DFT results

We ran r²SCAN+rVV10 on USb₂O₆ [C2/m] and found that its electron occupation of the 6d subshell per uranium atom is 1.6, its band center ε_6d − E_VBM of occupied U states is -4.31 eV, its electron occupation of the 5f subshell per uranium atom is 2.5, its band center ε_5f − E_VBM of occupied U states is -2.72 eV, its electron occupation of the 5s subshell per antimony atom is 1.5 and its band center ε_5s − E_VBM of occupied Sb states is -6.32 eV.
When C15H11F3N2O2Pd [Cc] is calculated with r²SCAN+rVV10, the density of states effective mass for electrons is 4.1 mₑ, the 300 K effective density of conduction-band states N_C is 2.1e+20 per cm³, the ΔE to next CB is 0.00 eV, the effective mass (holes) is 4.1 mₑ, the effective hole mass for density of states calculations is 7.8 mₑ and the effective valence band density of states (300 K) is 5.4e+20 per cm³.
When Ti6MnAl2 [P-62m] is calculated with r2SCAN, the largest spin magnetic moment in an atom-centered sphere is 2.22 Bohr magnetons.
When Tl₂AuAsS₄ [P2₁/m] is calculated with r²SCAN+rVV10, the ΔH_f is -0.29 eV/atom.